Calculated properties

At the r²SCAN+rVV10 level, Rb2NaPaTe4 (P2/m) shows a per-axis rms displacement of Rb atoms from equilibrium at 298 K of 0.157 Å, a per-axis rms displacement of Na atoms from equilibrium at 298 K of 0.168 Å, a per-axis rms displacement of Pa atoms from equilibrium at 298 K of 0.103 Å and a per-axis rms displacement of Te atoms from equilibrium at 298 K of 0.126 Å.